formula & system & method & shortest adsorbate–surface C–H distance (C of the adsorbate, H of the surface) [Å] & net Bader charge on the adsorbed molecule [e] \\
\hline
TiN(111) with a full monolayer of O at the next-layer N lattice sites and 1/3 ML H bonded to O & 3-hexyne adsorbed, 0.93 nm² cell & r²SCAN+rVV10 & 2.09 & 0.05 \\